r2SCAN+rVV10 run on O3 adsorbate on β-phase Si3N4(0001) with 6.0 Cl and 6.0 NH per nm², adsorbed as the whole molecule, 0.67 per square nanometre (remark: at best metastable, as a reacted form is lower in r2SCAN+rVV10) finished: shortest nonbonded distance from adsorbate O to surface Cl = 3.06 Å, largest change in O-O bond length on adsorption = 0.007 Å